[r2SCAN with the RPA's correction] HfPt5Al (P4/mmm), neutral Pt vacancy: RPA-corrected E_f(V_Pt) = 1.76 eV